Calculated properties

Within GW (G0W0@r2SCAN), Sr3Sc2O6 (I4/mmm) (+2.25% shear strain between [100] and [001]) is found to have a computed E_g^dir of 4.069 eV.

rhombohedral Au1 Pd2 Sr4 (R-3m) (R-3m atomic arrangement with 100% mixed pairs) was studied in GGA-PBEsol, where its atomic volume equals 29 Å³ per atom.

Within r2SCAN+rVV10, monoclinic S3 Ta4 Te5 (Cm) is found to have an atomic volume of 25 Å³ per atom.

Within GGA-PBEsol, LiNbO3-type lithium tantalate (remark: doubtful) is found to have a m_h* (harmonic average over directions) of 3.048 m_0.

Within r2SCAN+D3(BJ), Ta2WMoSe8 (P-6m2) is found to have an enthalpy of formation of -0.8 eV per atom.

Within r2SCAN+rVV10, monoclinic As2 Bi1 Sb1 Se2 Te4 (Pm) is found to have a computed bandgap energy of 0.4 eV.

LaCrCl2F4 (I4/mmm) (+2% biaxial strain in the (001) plane) was studied in HSE, where its highest spin moment of any atom equals 2.602 μ_B.

Within GW (G0W0@r2SCAN), monoclinic S4 Sn1 Te1 (P2/m) (sheared by +4.5% between the [100] and [010] axes) is found to have a computed E_g^dir of 1.805 eV.

Within HSE, orthorhombic Br3 Cl1 I2 Rb2 W1 (Fmm2) (remark: doubtful) is found to have a computed E_g^dir of 0.277 eV.

Ca2Al2Te5 (P-3m1) was studied in rev-vdW-DF2, where its m_h* (harmonic average over directions) equals 0.430 m_0, its Voigt–Reuss–Hill shear modulus equals 14.13 GPa, its polycrystalline Young's modulus (Hill) equals 36.28 GPa, its c11 equals 55.01 GPa and its c12 equals 22.50 GPa.

orthorhombic C2 N2 S3 (Pnma) (same cell size and shape as C2N2Se3) was studied in HSE06+D3(BJ), where its computed bandgap energy equals 3.9 eV.

rhombohedral Al4 C6 Nb3 (R-3m) was studied in GGA-PBEsol, where its enthalpy of formation equals -0.3 eV per atom.